PBEsol+DMFT predicts that Ba3ZrRu2O9 (space group P63/mmc) has a largest persistent d-electron local moment in the paramagnet of 0.979 μ_B and a largest instantaneous d-shell magnetic moment of 1.685 μ_B.

DFT-PBEsol predicts that Se substituting for C (site 4 of 5) in Nb4W2C5 (space group C2) (1 in 15) has a D(E) averaged from about 0.4 eV below to about 0.4 eV above E_F of 0.431 states/eV per atom.

DFT-PBEsol gives neutral V_Cd (next to 2 S and 2 Se) in Cd2S5SeZn4 (space group Cm) (36 atoms per supercell, pure elements as reference) a formation energy of 2.82 eV.

DFT-PBEsol predicts that Cu5GePd6 (space group Cmmm) has a calculated band gap E_g of 0.00 eV.

optB88-vdW predicts that As_P in AuPSe4 (space group P-1) (1 of 6 replaced) (remark: doubtful: it includes the strain energy of another functional's geometry) has a substitutional energy of 0.52 eV.

HSE06@PBE predicts that the (11-20) LaLuO3 surface (space group P3m1) (5.6-Å-thick slab) has an EA of 1.28 eV.

r²SCANh predicts that Al3As5In3P (space group R3) has a calculated maximum gap around the Fermi energy of 1.783 eV and a calculated energy separation between the highest filled and lowest empty states of 1.783 eV.

PBEsol+D3(BJ) predicts that the (110) SiSr2 surface (space group Pnma) (6.4-Å-thick slab) has a calculated band gap E_g of 0.00 eV.

hybrid DFT (HSE06) gives Ga substituting for Ge in ZnInGeN3 (space group P21) (1 in 6) (remark: doubtful: it includes the strain energy of another functional's geometry) a substitutional energy of 1.86 eV.

BEEF-vdW predicts that neutral V_Pt in Nb2NiPt (space group P4/mmm) (calculated in a cell of 32 atoms) has a D(E) averaged from about 0.4 eV below to about 0.4 eV above E_F of 0.838 states/eV per atom.

r²SCAN+D3(BJ) predicts that neutral V_In (next to 1 Ga and 3 S) in GaInSSe (space group R3m) (calculated in a cell of 32 atoms) has a calculated maximum gap around the Fermi energy of 0.860 eV and a calculated energy separation between the highest filled and lowest empty states of 0.000 eV.

DFT-PBEsol gives a neutral H interstitial in Hf4PdCu (space group P4/mmm) (54-atom cell) a D(E) averaged from about 0.4 eV below to about 0.4 eV above E_F of 0.623 states/eV per atom.

DFT-PBEsol predicts that the (001) AgHfSc surface (space group Pnma) (12.0-Å-thick slab) has a D(E) averaged from about 0.2 eV below to about 0.2 eV above E_F of 1.679 states/eV per atom.

DFT (r2SCAN) predicts that the (110) CuTa5 surface (space group C2/m) (9.6-Å-thick slab) has a surface energy γ of 2.84 J m-2.

PET-MAD-S 1.6 (machine-learned potential) gives Al2GaLa2Si3 (space group Pm) a formation energy per atom of -0.51 eV per atom.

PBEsol+DMFT gives neutral V_Co (4-fold site) in B2Co9Si4 (space group I-42m) (calculated in a cell of 30 atoms) a largest persistent d-electron local moment in the paramagnet of 0.279 μ_B and a largest instantaneous d-shell magnetic moment of 1.416 μ_B.

r²SCAN+SOC gives the (11-20) Mo2N4NbTi surface (space group P-6m2) (4.3-Å-thick slab) an electron work function of 3.74 eV.

optB88-vdW gives a nanosheet of MoSSe3W (space group P2/m) (1L nanosheet) (remark: doubtful) a VBM depth below vacuum of 5.27 eV.

DFT (r2SCAN) predicts that Hf substituting for U in UAgCu4 (space group F-43m) (1 in 4) (remark: not the ground state; doubtful: the cells may be in different spin or electronic states, so their differences needn't come from the stated change) has a D(E) averaged from about 0.4 eV below to about 0.4 eV above E_F of 0.672 states/eV per atom, a spin polarization near the Fermi level of 34.90 %, a net magnetic moment of the simulation cell (spin only) of 7.027 μ_B and a largest on-site spin moment of 2.092 μ_B.

HSE12 gives the (100) CuTi5 surface (space group Cmmm) (6.0-Å-thick slab) a calculated band gap E_g of 0.00 eV.

hybrid DFT (HSE06) gives a neutral H interstitial in RbBeF3 (space group P212121) (40-atom cell) a maximum change in position of a host atom of 0.115 Å.

DFT-PBEsol gives Ba2NiO6U (space group Fm-3m) a Hill-averaged shear modulus G_H of 56.16 GPa, a Hill Young's modulus E_H of 147.2 GPa, an elastic tensor component C11 of 202.7 GPa, an elastic tensor component C12 of 92.48 GPa, an elastic tensor component C44 of 56.87 GPa and a largest on-site spin moment of 1.460 μ_B.

hybrid DFT (HSE06) predicts that a neutral C vacancy (site 3 of 5) in Si8C7Ge (space group Pmm2) (32-atom cell) has a D(E) averaged from about 0.4 eV below to about 0.4 eV above E_F of 0.074 states/eV per atom.

HISS predicts that Ta4Nb5 (space group P-3m1) has a calculated band gap E_g of 0.00 eV.